DFT results

## Si on Hf's site near the interface of monoclinic HfO2(001) on amorphous SiO2, 5.8 Å into the monoclinic HfO2 from interface 1, at a site bonded to 7 O
HSE06 hybrid DFT results
remark: one site in one model; this method missed its lab check
VBM-referenced vertical level of monoclinic HfO2, charge -1 to -2: 6.05 eV
E_relax after vertical transition (-1 → -2): 1.11 eV
VBM-referenced vertical level of monoclinic HfO2, charge -2 to -1: 3.64 eV
E_relax after vertical transition (-2 → -1): 1.31 eV
ΔQ (-1/-2): 2.3 amu^½ Å